Crystal & Symmetry & Theory & Splitting of the top two valence bands [eV] \\
\hline
Na$_{3}$Al(PO$_{4}$)$_{2}$ & C2/m & DFT (r2SCAN) & 0.47 \\